- TaN(001)/m-HfO2(001)/TaN(001) stack, O atom (bonded to 2 Hf at 1.89 to 2.12 Å and 1 Ta at 2.22 Å; 3.1 Å from the defect's centre; 2.0 Å into the monoclinic HfO2(001) from the electrode's outer plane) at Cl on O's site (2.2 Å into the monoclinic HfO2(001) from the electrode's outer plane) in a stack: PBEsol ΔSCF on r2SCAN geometries (remark: atoms' shifts narrowly missed their lab check; one small model of the interface; the stack has a lower, rebuilt form) ΔE_B(O 1s) relative to the same atom in the defect-free system 0.48 eV, O 1s binding-energy shift excluding final-state screening, vs. the same atom with no defect 0.44 eV, core-hole screening contribution to the O 1s shift with respect to the same atom in the absence of the defect 0.04 eV
- gaseous Pd(NH2)(acac)⁺, doublet, cation of: (acetylacetonato)(amido)palladium: ωB97X-D3(BJ) zero-point vibrational energy 3.789 eV
- bare wurtzite ZnO(10-10), ordered monolayer of the carboxylic acid C11H5F17O2 (R-COOH → RCOO* + H*, R = 1H,1H,2H,2H-perfluorodecyl, H* on a surface anion), 2.39 molecules per nm², 2 per cell: r2SCAN+rVV10 on rev-vdW-DF2 geometries (remark: this kind of calculation missed its lab check; such changes were mostly too negative) work function change upon coating (vacuum level shift, no band bending) 0.16 eV
- MgO (Fm-3m), B on Mg's site next to Na on Mg's site, charge -1, spin 1/2, about Cs symmetry, nucleus: Mg with 6 O at 2.05 to 2.13 Å and 1 B at 2.53 Å, 2.53 Å from the atom with the most spin, mean of 2 alike: PBEsol on HSE06 geometries (remark: the isotropic part lacks core polarization) isotropic hyperfine constant a(²⁵Mg) -7.40 MHz, anisotropic ²⁵Mg hyperfine coupling constant b (A∥ = a + 2b) -0.11 MHz
- an extra Ir atom in amorphous GeO2, charge +1, mean over cells: r2SCAN meta-GGA (remark: a learned potential made the glass; a saddle is unconfirmed) atoms-in-molecules charge of Ir at the migration TS 0.69 e, net spin moment at the migration saddle point 0.0 μ_B, first-neighbor distance of Ir at the saddle point for migration 2.00 angstrom, deformation energy of the glass at the diffusion transition state 5.14 eV
- a-In-Zn-O (cation ratio In:Zn = 1:1), O atom (bonded to 3 In and 1 Zn; 3.46 Å from the defect) at an O vacancy (charge 0; the missing O was bonded to 1 In and 2 Zn; nearest metals In at 1.2 Å, Zn at 1.8 Å, Zn at 1.8 Å, In at 3.4 Å and Zn at 3.5 Å): HSE06 on r2SCAN geometries (remark: such values missed their lab check; a learned potential made the glass) ¹⁷O NMR quadrupolar coupling parameter C_Q -2.76 MHz
- Ti(OH)3-OTi(OH)3 + 2 HF reaction (aqueous, Ti-O cleavage, TiO2 cluster model), pathway with the new ligand coordinating to the metal first, 3 additional explicit waters, preformed etchant complex at 1 mol/L: PBE0-D3(BJ)/SMD//B3LYP-D4 (remark: this method missed its lab check; includes the metal's uptake of water; the metal may hold too few waters; forms with a further bridge, which can be much lower, were left out) product-complex free energy at 25 °C, referenced to the free reactants -18.6 kJ mol⁻¹
- 4H-carborundum, complex formed by a native C interstitial and a S atom occupying a C lattice site (C_i–S_C), 4H polytype, charge +1, spin 1/2, on the hexagonal site of C, about C1 symmetry, nucleus: Si with 4 C at 1.73 to 1.89 Å, 1.73 Å from the atom with the most spin: HSE06 hybrid DFT (remark: the isotropic part lacks core polarization) smallest-magnitude principal value of the ²⁹Si hyperfine tensor 25.8 MHz, intermediate-magnitude principal value of the ²⁹Si hyperfine tensor 26.3 MHz, largest-magnitude principal value of the ²⁹Si hyperfine tensor 29.7 MHz
- AlN2Ti (I4_1/amd, No. 141), B diffusing interstitially, boron kicking out lattice N, highest saddle for diffusion in 3D, B next to 2 N and 1 Al: r2SCAN meta-GGA d_min(B-N) 1.47 angstrom, d_min(B-Al) 1.85 angstrom, B offset from the nearest ideal N position 1.19 angstrom, jump length of B 1.10 angstrom
- AlAs (aluminium arsenide) (F-43m, No. 216), biaxial tension, ε_xx = ε_yy, σ_zz = 0, z ⊥ (100): r2SCAN meta-GGA strain energy at 24% biaxial strain 610.3 meV atom⁻¹
- a single Rh adatom on W(100): transition-state theory on r2SCAN+rVV10 (remark: this method missed its lab check on barriers; the slab's magnetism may be an artefact) Γ_hop per path in the easiest direction at 25 °C 1.8e-05 s⁻¹, Γ_hop per path in the easiest direction at 100 °C 0.047 s⁻¹, Γ_hop per path in the easiest direction at 250 °C 380 s⁻¹, Γ_hop per path in the easiest direction at 400 °C 55000 s⁻¹
- a-In–Ga–Zn–O with cation ratio In:Ga:Zn = 2:3:1, Zn atom (bonded to 4 O at 1.94 to 2.01 Å), quenched structure 8, no defects: LAK on r2SCAN geometries (remark: such values missed their lab check; a learned potential made the glass) ⁶⁷Zn quadrupole coupling constant (C_Q) 15.4 MHz
- a-In–Ga–Zn–O with cation ratio In:Ga:Zn = 10:1:1, O atom (bonded to 3 In and 1 Ga; 3.46 Å from the defect) at an O vacancy (charge 0; the missing O was bonded to 2 Ga and 1 Zn; nearest metals Ga at 1.5 Å, Ga at 1.7 Å, Zn at 2.1 Å, Ga at 3.2 Å and In at 3.5 Å): LAK on r2SCAN geometries (remark: such values missed their lab check; a learned potential made the glass; it may ionize in a larger cell) ¹⁷O NMR quadrupolar coupling parameter C_Q 3.37 MHz
- AlN (aluminium nitride), complex formed by an Y atom occupying an Al lattice site and a B atom occupying an Al lattice site (YAl–BAl), charge +1, spin 1/2, about Cs symmetry, nucleus: N with 3 Al at 1.91 to 1.94 Å and 1 Y at 2.96 Å, with the most spin: HSE06 hybrid DFT ¹⁴N HFC principal value A_ii (lowest in magnitude) -11.4 MHz, ¹⁴N HFC principal value A_ii (second largest in magnitude) -11.7 MHz, largest-magnitude principal value of the ¹⁴N hyperfine tensor 98.9 MHz, part of the ¹⁴N hyperfine constant a_iso due to core-electron spin polarization -36.7 MHz
- gas-phase protolysis Ti(NH2)CpCl2 + NH3 → Ti(NH2)2CpCl + HCl: PBE0-D3(BJ)//ωB97X-D3(BJ) (remark: the same calculation in ωB97M-V missed its lab check on transition metals' reaction enthalpies) enthalpy of reaction at 298 K 94.8 kJ mol⁻¹
- amorphous In-Ga oxide (In:Ga = 1:2), O atom (bonded to 3 Ga at 1.86 to 2.00 Å), defect-free, quenched sample 6: r2SCAN with semicore states (remark: such values missed their lab check; a learned potential made the glass) ¹⁷O NMR quadrupolar coupling parameter C_Q 5.58 MHz